DFT results

## La3Ga [Pm-3m]
r²SCAN results
λe-ph: 3.80
Σλ_ν/λ for the three lowest phonon branches (ν = 1–3): 51 %
Tc: 16 K
superconducting critical temperature Tc (anisotropic calculation): 16 K
Tc^McMillan: 11 K
superconducting transition temperature from the Allen–Dynes formula: 16 K
lab value: superconducting temperature = 5.84 K (Cu3Au type)